Relaxed structures from a DFT study of interstitial Zn in Ga3AlAs4 (P-43m)

They can include metastable forms and reference structures, such as a clean host or a free molecule. Learned potentials proposed many of the starting structures, and made any amorphous part.

A periodic cell (Al6As24Ga18Zn, charge +1, atomic moments summing to 0.5 μB), relaxed in r2SCAN with forces of up to 0.15 eV/Å left:
49
Lattice="-5.6712 -5.6712 5.6712 -5.6712 5.6712 5.6712 -5.6712 0 -11.3425" pbc="T T T"
Ga -8.505 -0.073 -8.483
Zn -8.547 2.86 -8.458
As -9.937 -1.436 -7.051
As -7.041 1.397 -7.044
Al -11.298 0.065 -5.69
Al -11.399 -5.589 -5.592
Ga -8.489 -2.82 -5.643
Al -5.61 -0.05 -5.601
Ga -8.488 2.858 -5.577
As -12.726 -1.381 -4.255
As -9.894 -4.252 -4.235
As -7.081 -1.411 -4.224
As -9.916 1.425 -4.22
As -12.749 4.236 -4.247
Ga -11.242 -2.816 -2.807
Ga -5.665 -2.831 -2.818
Ga -8.486 0.009 -2.815
Ga -2.848 0.008 -2.821
Ga -14.17 0.115 -2.813
Ga -11.321 2.857 -2.814
As -7.087 -4.234 -1.399
As -15.635 -1.351 -1.36
As -9.899 -1.377 -1.375
As -4.252 -1.412 -1.41
As -7.077 1.425 -1.409
As -12.73 1.46 -1.382
As -9.899 4.257 -1.399
Ga -8.508 -2.831 0.019
Al -5.725 -0.054 -0.031
Al -11.325 0.026 0.025
Ga -8.491 2.836 0.011
As -9.92 -4.242 1.442
As -12.728 -1.38 1.45
As -7.107 -1.412 1.442
As -9.917 1.441 1.429
As -4.285 1.394 1.406
As -7.103 4.291 1.415
Ga -5.681 -2.817 2.849
Ga -8.523 0.013 2.836
Ga -11.336 -2.828 2.852
Ga -14.16 0.009 2.87
Ga -5.764 2.854 2.851
As -7.09 -4.243 4.256
As -9.949 -1.378 4.258
As -7.113 1.414 4.276
Ga -8.518 -2.814 5.61
Al -11.352 0.027 5.685
Ga -8.518 2.849 5.679
As -9.942 1.453 7.095

A periodic cell (Al6As24Ga18Zn, charge +2), relaxed in HSE06 with forces of up to 0.11 eV/Å left:
49
Lattice="-5.6712 -5.6712 5.6712 -5.6712 5.6712 5.6712 -5.6712 0 -11.3425" pbc="T T T"
As -7.067 1.4 -7.086
Ga -8.487 -2.731 -5.66
Al -11.326 0.016 -5.671
Ga -8.49 2.769 -5.659
Al -5.648 0.019 -5.646
As -9.951 -4.207 -4.207
As -7.046 -1.397 -4.229
As -9.913 1.401 -4.23
Ga -11.259 2.923 -2.893
Ga -8.467 0.011 -2.823
Ga -2.828 0.004 -2.818
Ga -11.402 -2.741 -2.744
Ga -5.572 2.777 -2.748
As -7.047 -4.224 -1.395
As -9.873 -1.408 -1.405
As -4.24 -1.4 -1.404
As -7.074 1.423 -1.396
As -12.704 1.45 -1.432
As -9.909 4.26 -1.377
Ga -8.47 -2.825 0.024
Zn -14.188 0.029 0.028
Al -11.235 0.021 0.017
Al -5.654 0.003 0.012
Al -0.073 0.022 0.008
Ga -8.477 2.841 0.018
As -9.892 -4.245 1.418
As -12.702 -1.428 1.448
As -7.066 -1.402 1.428
As -1.433 -1.411 1.43
As -9.886 1.444 1.447
As -4.234 1.426 1.418
As -7.081 4.287 1.419
Ga -5.667 -2.82 2.841
Ga -8.479 0.003 2.839
Ga -2.84 0.013 2.841
Ga -5.743 2.775 2.771
Ga -14.15 0.019 2.935
Ga -11.308 2.85 2.853
As -7.091 -4.228 4.247
As -4.27 4.242 4.24
As -9.896 -1.386 4.273
As -4.256 -1.396 4.25
As -7.085 1.421 4.279
Ga -8.501 -2.829 5.673
Al -11.323 0.01 5.682
Ga -8.507 2.846 5.667
As -7.071 -1.411 7.072
As -9.928 1.449 7.088
Ga -8.498 0.02 8.43

A periodic cell (Al6As24Ga18Zn, charge +1, net moment 1 μB), relaxed in HSE06:
49
Lattice="-5.6712 -5.6712 5.6712 -5.6712 5.6712 5.6712 -5.6712 0 -11.3425" pbc="T T T"
As -7.077 1.389 -7.1
Ga -8.504 -2.757 -5.675
Al -5.662 0.006 -5.661
Ga -8.504 2.768 -5.674
As -4.223 1.394 -4.255
As -9.962 -4.202 -4.213
As -7.071 -1.399 -4.24
As -9.928 1.388 -4.247
Ga -11.28 2.919 -2.909
Ga -11.399 -2.75 -2.769
Ga -5.656 -2.824 -2.831
Ga -8.501 -0.007 -2.826
Ga -2.814 -0.022 -2.833
Ga -5.601 2.738 -2.761
As -12.715 1.468 -1.464
As -7.061 -4.23 -1.402
As -9.907 -1.41 -1.392
As -4.248 -1.413 -1.421
As -7.1 1.396 -1.393
As -9.918 4.267 -1.405
Ga -8.495 -2.84 0.017
Zn -14.174 -0.015 0
Al -11.304 0.015 0.01
Al -5.669 -0.017 -0.003
Al -0.033 0.014 -0.014
Ga -8.51 2.827 0.001
As -7.088 -1.411 1.416
As -1.431 -1.41 1.389
As -9.921 1.431 1.434
As -4.236 1.393 1.389
As -7.088 4.241 1.4
As -12.706 -1.466 1.462
Ga -5.682 -2.824 2.825
Ga -8.522 -0.02 2.83
Ga -2.836 -0.007 2.824
Ga -5.733 2.738 2.756
Ga -14.157 0.016 2.897
As -7.087 -4.24 4.234
As -4.268 -1.398 4.236
As -4.299 4.207 4.205
As -9.921 -1.428 4.268
As -7.112 1.395 4.252
Ga -8.513 2.831 5.649
Ga -8.501 -2.845 5.665
Al -11.341 -0.01 5.67
Al -5.677 0.005 5.66
As -7.092 -1.406 7.072
As -9.948 1.443 7.068
Ga -8.523 0.018 8.439

A periodic cell (Al6As24Ga18Zn), relaxed in HSE06:
49
Lattice="-5.6712 -5.6712 5.6712 -5.6712 5.6712 5.6712 -5.6712 0 -11.3425" pbc="T T T"
As -7.109 1.434 -7.126
Ga -8.523 -2.833 -5.724
Al -5.696 0.054 -5.69
Ga -8.495 2.827 -5.672
As -9.928 -4.247 -4.304
As -7.119 -1.397 -4.328
As -9.912 1.422 -4.272
Ga -11.355 -2.85 -2.883
Ga -5.7 -2.795 -2.917
Ga -8.501 0.003 -2.866
Ga -2.861 0.051 -2.926
Ga -11.251 2.947 -2.785
As -4.367 -1.282 -1.571
As -7.073 -4.224 -1.468
As -9.946 -1.406 -1.481
As -12.782 1.413 -1.456
As -7.117 1.463 -1.465
As -9.875 4.36 -1.387
Ga -8.513 -2.807 -0.076
Al -11.339 0.013 -0.05
Al -5.718 0.044 -0.06
Ga -8.514 2.86 -0.023
As -9.936 -4.19 1.348
As -12.759 -1.385 1.371
As -7.097 -1.412 1.351
As -1.442 -1.376 1.386
As -9.944 1.436 1.369
As -4.275 1.413 1.368
As -7.1 4.276 1.373
Ga -11.353 -2.806 2.793
Ga -5.699 -2.838 2.782
Ga -14.157 0.044 2.787
Ga -8.528 -0.016 2.764
Ga -2.861 0.02 2.808
Ga -5.709 2.811 2.769
As -7.106 -4.253 4.201
As -9.932 -1.411 4.213
As -4.259 -1.442 4.19
As -7.125 1.415 4.155
As -4.348 4.165 4.3
Zn -8.671 2.993 5.413
Al -5.702 -5.649 5.648
Ga -8.527 -2.859 5.62
Al -11.356 -0.002 5.616
Al -5.665 -0.019 5.591
As -7.118 -1.45 7.05
As -9.967 1.419 7.036
Ga -7.262 1.577 6.969
Ga -8.643 -0.117 8.555

A periodic cell (Al6As24Ga18Zn, charge +2), relaxed in DD-RSH-CAM with forces of up to 0.12 eV/Å left:
49
Lattice="-5.6712 -5.6712 5.6712 -5.6712 5.6712 5.6712 -5.6712 0 -11.3425" pbc="T T T"
As -7.064 1.395 -7.084
Ga -8.487 -2.73 -5.661
Al -11.326 0.016 -5.671
Ga -8.49 2.766 -5.66
Al -5.648 0.019 -5.645
As -9.958 -4.206 -4.205
As -7.043 -1.395 -4.231
As -9.917 1.398 -4.231
Ga -11.259 2.925 -2.894
Ga -8.466 0.011 -2.823
Ga -2.829 0.004 -2.819
Ga -11.402 -2.739 -2.743
Ga -5.572 2.776 -2.747
As -7.044 -4.226 -1.392
As -9.873 -1.405 -1.402
As -4.243 -1.397 -1.402
As -7.073 1.42 -1.392
As -12.696 1.451 -1.434
As -9.912 4.261 -1.373
Ga -8.469 -2.825 0.024
Zn -14.187 0.028 0.028
Al -11.233 0.022 0.017
Al -5.654 0.004 0.012
Al -0.076 0.023 0.009
Ga -8.476 2.842 0.019
As -9.895 -4.246 1.415
As -12.694 -1.43 1.449
As -7.063 -1.399 1.425
As -1.433 -1.408 1.427
As -9.887 1.442 1.445
As -4.235 1.423 1.414
As -7.078 4.29 1.418
Ga -5.667 -2.82 2.841
Ga -8.478 0.003 2.839
Ga -2.842 0.012 2.842
Ga -5.743 2.773 2.769
Ga -14.15 0.018 2.937
Ga -11.308 2.85 2.853
As -7.089 -4.23 4.248
As -4.279 4.241 4.239
As -9.899 -1.382 4.274
As -4.259 -1.394 4.253
As -7.082 1.419 4.282
Ga -8.502 -2.829 5.672
Al -11.323 0.011 5.683
Ga -8.508 2.846 5.666
As -7.067 -1.409 7.068
As -9.931 1.446 7.086
Ga -8.498 0.019 8.428

A periodic cell (Al6As24Ga18Zn, charge +1, net moment 1 μB), relaxed in DD-RSH-CAM:
49
Lattice="-5.6712 -5.6712 5.6712 -5.6712 5.6712 5.6712 -5.6712 0 -11.3425" pbc="T T T"
As -7.074 1.388 -7.099
Ga -8.503 -2.747 -5.675
Al -5.663 0.005 -5.663
Ga -8.505 2.761 -5.674
As -4.229 1.392 -4.259
As -9.969 -4.201 -4.215
As -7.066 -1.397 -4.24
As -9.932 1.386 -4.248
Ga -11.279 2.923 -2.91
Ga -5.655 -2.825 -2.829
Ga -11.4 -2.747 -2.767
Ga -8.5 -0.007 -2.827
Ga -2.817 -0.018 -2.835
Ga -5.599 2.737 -2.759
As -12.708 1.469 -1.463
As -7.06 -4.233 -1.4
As -9.906 -1.412 -1.392
As -4.252 -1.409 -1.42
As -7.097 1.391 -1.392
As -9.92 4.265 -1.398
Ga -8.494 -2.84 0.019
Zn -14.175 -0.013 0
Al -11.29 0.013 0.008
Al -5.669 -0.016 -0.002
Al -0.047 0.013 -0.011
Ga -8.503 2.827 0.003
As -7.086 -1.408 1.414
As -1.434 -1.412 1.389
As -9.923 1.43 1.432
As -4.24 1.39 1.387
As -7.083 4.247 1.401
As -12.698 -1.464 1.461
Ga -5.682 -2.824 2.824
Ga -8.519 -0.016 2.83
Ga -2.837 -0.006 2.824
Ga -5.735 2.736 2.755
Ga -14.16 0.013 2.905
As -7.085 -4.241 4.235
As -4.272 -1.397 4.237
As -4.308 4.209 4.206
As -9.923 -1.422 4.268
As -7.107 1.393 4.257
Ga -8.516 2.832 5.646
Ga -8.505 -2.846 5.663
Al -11.341 -0.009 5.669
Al -5.675 0.004 5.661
As -7.089 -1.408 7.066
As -9.95 1.439 7.066
Ga -8.52 0.014 8.431

A periodic cell (Al6As24Ga18Zn), relaxed in DD-RSH-CAM with forces of up to 0.13 eV/Å left:
49
Lattice="-5.6712 -5.6712 5.6712 -5.6712 5.6712 5.6712 -5.6712 0 -11.3425" pbc="T T T"
As -7.108 1.432 -7.124
Ga -8.521 -2.838 -5.727
Al -5.697 0.057 -5.688
Ga -8.495 2.824 -5.67
As -9.929 -4.25 -4.308
As -7.119 -1.394 -4.335
As -9.92 1.419 -4.273
Ga -11.355 -2.85 -2.885
Ga -5.704 -2.794 -2.92
Ga -8.502 0.002 -2.866
Ga -2.86 0.056 -2.93
Ga -11.245 2.95 -2.779
As -4.383 -1.265 -1.58
As -9.95 -1.403 -1.48
As -12.778 1.408 -1.46
As -7.12 1.465 -1.465
As -9.874 4.369 -1.379
Ga -8.512 -2.805 -0.078
Al -11.339 0.013 -0.052
Al -5.725 0.05 -0.06
Ga -8.514 2.861 -0.019
As -9.939 -4.187 1.344
As -7.094 -1.409 1.349
As -12.757 -1.382 1.368
As -1.436 -1.38 1.386
As -9.946 1.432 1.368
As -4.277 1.411 1.366
As -7.095 4.279 1.373
Ga -11.353 -2.804 2.793
Ga -5.697 -2.842 2.779
Ga -14.155 0.045 2.787
Ga -8.528 -0.018 2.766
Ga -2.859 0.019 2.806
Ga -5.709 2.808 2.772
As -7.102 -4.256 4.204
As -9.933 -1.409 4.218
As -4.256 -1.446 4.187
As -12.739 1.445 4.208
As -7.119 1.406 4.164
As -4.356 4.161 4.31
Zn -8.679 3.001 5.405
Ga -8.525 -2.86 5.621
Al -11.354 -0.002 5.618
Al -5.657 -0.026 5.588
Al -5.704 -5.648 5.651
As -7.116 -1.443 7.048
As -9.963 1.412 7.035
Ga -7.26 1.573 6.97
Ga -8.648 -0.124 8.562

A periodic cell (Al6As24Ga18Zn), relaxed in HSE06:
49
Lattice="-5.6712 -5.6712 5.6712 -5.6712 5.6712 5.6712 -5.6712 0 -11.3425" pbc="T T T"
Ga -8.391 -0.113 -8.56
As -9.909 -1.449 -7.058
As -7.054 1.423 -7.044
Ga -9.753 1.587 -6.966
Al -11.322 -5.65 -5.649
Ga -8.496 -2.854 -5.629
Al -11.361 -0.018 -5.596
Al -5.666 0.004 -5.62
Zn -8.338 3.002 -5.412
As -12.683 4.172 -4.301
As -9.918 -4.246 -4.206
As -12.764 -1.437 -4.193
As -7.092 -1.407 -4.222
As -9.899 1.416 -4.163
Ga -11.324 -2.832 -2.785
Ga -5.661 -2.804 -2.806
Ga -14.162 0.024 -2.812
Ga -8.494 -0.01 -2.774
Ga -2.861 0.051 -2.799
Ga -11.319 2.817 -2.781
As -7.081 -4.186 -1.364
As -15.577 -1.373 -1.392
As -9.919 -1.407 -1.355
As -4.257 -1.379 -1.384
As -12.745 1.416 -1.374
As -7.076 1.438 -1.373
As -9.927 4.28 -1.381
Al -5.68 0.013 0.044
Ga -8.506 2.867 0.01
Ga -8.505 -2.807 0.065
Al -11.301 0.048 0.054
As -4.241 1.421 1.448
As -7.145 4.359 1.381
As -9.948 -4.214 1.463
As -7.082 -1.401 1.47
As -9.893 1.465 1.454
As -12.652 -1.272 1.57
Ga -5.773 2.951 2.78
Ga -11.323 -2.789 2.912
Ga -5.67 -2.847 2.87
Ga -8.518 0.007 2.863
Ga -14.166 0.057 2.919
As -7.091 -4.244 4.299
As -9.904 -1.393 4.325
As -7.11 1.426 4.27
Ga -8.497 -2.829 5.719
Al -11.33 0.056 5.684
Ga -8.528 2.834 5.668
As -9.912 1.433 7.118

A periodic cell (Al6As24Ga18Zn), relaxed in r2SCAN:
49
Lattice="-5.6712 -5.6712 5.6712 -5.6712 5.6712 5.6712 -5.6712 0 -11.3425" pbc="T T T"
Ga -8.398 -0.106 -8.551
As -9.909 -1.46 -7.061
As -7.05 1.43 -7.041
Ga -9.749 1.593 -6.967
Al -11.324 -5.65 -5.645
Ga -8.498 -2.856 -5.626
Al -11.347 -0.003 -5.613
Al -5.665 0.004 -5.618
Zn -8.352 2.984 -5.413
As -12.69 4.178 -4.294
As -9.92 -4.245 -4.202
As -12.755 -1.424 -4.206
As -7.094 -1.407 -4.22
As -9.899 1.422 -4.154
Ga -11.328 -2.823 -2.789
Ga -5.663 -2.806 -2.802
Ga -14.155 0.022 -2.812
Ga -8.497 -0.009 -2.771
Ga -2.855 0.052 -2.802
Ga -11.323 2.822 -2.776
As -7.081 -4.195 -1.367
As -15.568 -1.368 -1.384
As -9.92 -1.408 -1.353
As -4.254 -1.379 -1.388
As -12.746 1.418 -1.373
As -7.076 1.436 -1.371
As -9.925 4.278 -1.375
Al -5.677 0.011 0.042
Ga -8.504 2.863 0.015
Ga -8.502 -2.81 0.062
Al -11.307 0.043 0.055
As -4.238 1.425 1.442
As -7.14 4.352 1.387
As -9.945 -4.213 1.463
As -7.083 -1.4 1.47
As -9.898 1.464 1.454
As -12.666 -1.287 1.559
Ga -5.761 2.949 2.79
Ga -5.674 -2.852 2.866
Ga -11.328 -2.792 2.908
Ga -14.167 0.049 2.916
Ga -8.52 0.011 2.861
As -7.091 -4.243 4.3
As -9.907 -1.394 4.318
As -7.118 1.433 4.268
Ga -8.494 -2.822 5.716
Al -11.33 0.05 5.686
Ga -8.531 2.837 5.671
As -9.91 1.429 7.119

A periodic cell (Al6As24Ga18Zn, charge +1, atomic moments summing to 0.6 μB), relaxed in r2SCAN:
49
Lattice="-5.6712 -5.6712 5.6712 -5.6712 5.6712 5.6712 -5.6712 0 -11.3425" pbc="T T T"
As -7.078 -1.391 -9.9
Ga -8.5 0.016 -8.5
As -9.908 -1.388 -7.072
As -7.085 1.419 -7.097
As -9.929 4.238 -7.073
Ga -8.515 -2.839 -5.667
Al -5.683 -0.001 -5.689
Ga -8.504 2.821 -5.674
Al -11.334 5.664 -5.668
Al -11.336 0.001 -5.649
As -9.928 -4.265 -4.264
As -12.74 -1.439 -4.255
As -7.113 -1.39 -4.272
As -4.285 1.417 -4.255
As -9.927 1.426 -4.248
Ga -5.685 -2.813 -2.905
Ga -2.769 0.074 -2.903
Ga -11.33 -2.851 -2.836
Ga -14.104 -0.079 -2.764
Ga -8.522 0.007 -2.841
Ga -11.355 2.824 -2.832
Ga -5.686 2.837 -2.832
As -4.211 -1.364 -1.453
As -9.938 -1.397 -1.431
As -12.756 1.417 -1.391
As -7.109 1.427 -1.426
As -9.949 4.235 -1.414
Ga -8.585 -2.83 -0.005
Zn -5.658 -2.831 0.006
Al -11.349 -0.007 0.007
Al -5.676 0.064 0
Ga -8.515 2.842 -0.008
As -12.755 -1.437 1.403
As -9.932 1.428 1.407
As -4.242 1.43 1.425
As -7.084 4.23 1.419
As -7.13 -1.367 1.453
Ga -14.235 -0.077 2.776
Ga -5.658 2.833 2.841
Ga -5.66 -2.82 2.908
Ga -8.57 0.073 2.898
As -12.804 1.379 4.214
As -7.082 -4.246 4.272
As -9.933 -1.427 4.257
As -7.068 1.414 4.262
Ga -8.507 -2.827 5.676
Al -11.347 -0.041 5.678
Ga -8.431 2.842 5.683
As -9.879 1.373 7.135
